Within HSE06 + one-dimensional multiphonon theory, C on La's site in hexagonal La2O3 (P-3m1) (net spin 2 μB at charge +3 and 1 μB at charge +2) (remark: the same atoms are lower as another defect; the host also self-traps holes; such values missed their lab check badly, and real capture can be far faster) is found to have a direct non-radiative multiphonon capture cross-section for holes at 300 K, defect initially in charge state +2 of 1.1e-19 cm², a direct non-radiative multiphonon capture cross-section for holes at 150 K, defect initially in charge state +2 of 3.1e-21 cm², a direct non-radiative multiphonon capture cross-section for holes at 450 K, defect initially in charge state +2 of 5.9e-19 cm², a direct multiphonon hole capture coefficient at 300 K for the defect in charge state +2 of 8.8e-13 cm³/s and an E_a of the hole-capture cross-section σ_p(T) around 300 K (initial charge state q = +2) of 0.12 eV.
A ruthenium-for-silicon substitution in zinc-blende SiC (total spin moment of 1 μB in the +1 charge state and 0 μB in the 0 charge state) was studied in HISS + one-dimensional multiphonon theory with HSE06 coupling (remark: from an extrapolated curve; other routes probably dominate; such values missed their lab check badly, and real capture can be far faster), where its direct non-radiative multiphonon capture cross-section for holes at 300 K, defect initially in charge state 0 equals 4.6e-24 cm².
An iron-for-gallium substitution complexed with a germanium-for-gallium substitution in α-GaN (total spin moment of 5 μB in the +1 charge state and 4 μB in the 0 charge state) was studied in DD-r²SCAN + one-dimensional multiphonon theory with HSE06 coupling (remark: other routes probably dominate; such values missed their lab check badly, and real capture can be far faster), where its direct NMP electron capture cross section, 300 K, charge state +1 equals 5.1e-17 cm².
Within DD-r²SCAN + one-dimensional multiphonon theory with HSE06 coupling, a potassium-for-aluminum substitution in wurtzite AlN (total spin moment of 1 μB in the -1 charge state and 0 μB in the -2 charge state) (remark: from an extrapolated curve; other routes probably dominate; such values missed their lab check badly, and real capture can be far faster) is found to have a direct non-radiative multiphonon capture cross-section for holes at 300 K, defect initially in charge state -2 of 2.6e-21 cm².